Computed values

compound, symmetry, system, method, remark, result
a free-standing (101) film of 5 cation layers cut from polar orthorhombic (Pca21) HfO2, -, "polar axis c, bare", one-shot HSE06 on r²SCAN+rVV10 orbitals and geometries, not checked against measurements, energy of the crystal that it was cut from relative to the bulk monoclinic (P21/c) phase 71.9 meV per cation
the gas-phase dissociation Si(NMe2)(OH)⁺ → Si(OH) + NMe2⁺, -, -, ωB97M-V//ωB97X-D3(BJ), "not checked against measurements; a ground state's spin is unsure; the ion is taken intact, though it has a lower isomer", dissociation energy at 0 K 4.55 eV
a-InGaZnO (In:Ga:Zn = 2:2:1), -, "Ga atom (bonded to 4 O; 2.44 Å from the defect) at interstitial H (charge -1; as a hydroxyl; nearest metals Ga at 2.4 Å, Zn at 2.4 Å, Ga at 2.6 Å, In at 2.8 Å and Zn at 2.9 Å)", HSE06 on r²SCAN geometries, "such values missed their lab check; a learned potential made the glass; it may ionize in a larger cell; metals trap two of the electrons, and in HSE06 such forms are almost never as stable as charge +1", quadrupole coupling C_Q of ⁷¹Ga -11.7 MHz
amorphous In-Ga-Zn oxide (In:Ga:Zn = 2:1:1), -, "O atom (of a hydroxyl; neighbours Zn at 2.11 Å (which has 4 O), In at 2.22 Å (4 O), In at 2.26 Å (7 O); H at 0.967 Å; 0.97 Å from the defect) at interstitial H (charge -1; as a hydroxyl; nearest metals Ga at 2.4 Å, In at 2.5 Å, In at 2.6 Å, Zn at 2.7 Å and In at 3.0 Å)", LAK ΔSCF on r²SCAN geometries, "a learned potential made the glass; it may ionize in a larger cell; metals trap two of the electrons, and in HSE06 such forms are almost never as stable as charge +1; without the cell's charged background, about 0.2 eV higher per unit of positive charge", core-level O 1s binding-energy shift (relative to its element's mean in the defect-free film) 0.73 eV
the (22-45)[1-100] symmetric tilt grain boundary in hcp Hf, -, -, DFT-r2SCAN, this method missed its lab check; may depend on the cell's size, grain boundary energy 0.903 J/m²; excess volume per area 0.07 Å
"aqueous cleavage of the Si-C bond of Si(OH)3-CH2OH (a cluster model of a low-k film, as made or after a plasma) by acid hydrolysis with H3O⁺", -, dissociative route in 1 M etchant with 3 extra explicit solvent waters, ωB97M-V/C-PCM//B3LYP-D4, "this method missed its lab check; the change with temperature is unreliable; probably too high, as the hydronium must stay beside the bond", "log10 of the Eyring rate per bond in s⁻¹ (80 °C, 1 mol/L of etchant) -15.9; log10 of the Eyring rate per bond in s⁻¹ (160 °C, 1 mol/L of etchant) -12.4"
β-phase ZrF4(100), -, "ligand transfer F* + AlH(CH3)2 → H* + AlF(CH3)2, which hands H to a top Zr atom (originally bonded to 6 F), 1.54 nm^2 surface supercell", transition-state theory on ωB97M-V//r²SCAN+rVV10, r2SCAN+rVV10 missed its lab check on barriers; a higher saddle may lie on the way; a lower path may exist; the products lie above the transition state, "log10 of the rate constant of crossing the barrier in s⁻¹ (from the adsorbed state, 150 °C) 6.7; log10 of the rate constant of crossing the barrier in s⁻¹ (from the adsorbed state, 250 °C) 7.8; log10 of the rate constant of crossing the barrier in s⁻¹ (from the adsorbed state, 350 °C) 8.5"
cubic copper (Cu), Fm-3m, "relaxed [111] tensile loading at a fixed hydrostatic pressure of 4 GPa, with the pressurized crystal as the stress and strain reference", DFT-r2SCAN, past the first instability in r2SCAN, "transverse strain (perpendicular to the load and to [1-10], at 12.5% tensile strain) -2.2 %; transverse strain (perpendicular to the load and to [1-10], at 15% tensile strain) -2.5 %; transverse strain (perpendicular to the load and to [1-10], at 17.5% tensile strain) -2.7 %; transverse strain (perpendicular to the load and to [1-10], at 18.1% tensile strain) -2.8 %; transverse strain (perpendicular to the load and to [1-10], at 18.8% tensile strain) -2.8 %; transverse strain (perpendicular to the load and to [1-10], at 20% tensile strain) -2.9 %"
5-layer stack of WSe2 in AbA CaC AbA CaC AcA stacking, -, "sites labeled bottom to top, uppercase for anions and lowercase for cations", rev-vdW-DF2 with spin-orbit coupling, not checked against measurements, conduction band minimum relative to the vacuum above (at 0.56 of the way from Γ to K) -4.097 eV; share of the conduction band minimum on layer 1 from the bottom 9 %; share of the conduction band minimum on layer 2 from the bottom 29 %; share of the conduction band minimum on layer 3 from the bottom 28 %; share of the conduction band minimum on layer 4 from the bottom 28 %; share of the conduction band minimum on layer 5 from the bottom 6 %
polar o-Hf0.5Zr0.5O2 with 6.25% of the cations replaced by Ce, -, "coherently strained (111) film, +3% biaxial, disorder represented by one Hf15Zr15Ce2O64 quasirandom cell, single ferroelectric domain, 1-axis long, 3-axis parallel to the fluorite-referenced polarization", DFT-r2SCAN, not checked against measurements, elastic constant C11 141 GPa; elastic constant C22 331 GPa; elastic constant C33 337 GPa; elastic constant C23 83 GPa; elastic constant C13 11 GPa; elastic constant C12 27 GPa
gas-phase dissociation FeCpCl(CO) → FeCl(CO) + Cp, -, -, B2GP-PLYP-D3(BJ)//ωB97X-D3(BJ), not checked against measurements; a ground state's spin is unsure; spin-contaminated, bond dissociation energy at 0 K 2.78 eV
hexagonal Zr5GeSb3, P6_3/mcm, r2SCAN lattice parameters and atomic positions, DFT-HSE06, -, mean Fermi velocity 4.56 ×10⁵ m/s